First-principles data

atomic chlorine adsorbed on the clean (111) facet of Pt, coverage 0.94 per nm² by rev-vdW-DF2 → d_min(Cl_ads-Pt_surf) 2.48 angstrom